DFT results

Sr₂SnO₈H₈ in #14 by r²SCAN+rVV10 → electrons per atom (filled shells, H 1s) 0.3, band centre from the valence band top (filled shells, H 1s) -4.84 eV
AlTmGe in #63 by r²SCAN → resistivity times mean free path along worst axis 28.8 ×10⁻¹⁶ Ω m²